{"formula": "CrO6Rh3", "sg": "P2/c, #13", "xc": "r2SCAN+U", "ρ_calc [g/cm^3]": 7.55, "signed distance to the hull of all other phases (positive above) [meV/atom]": 4}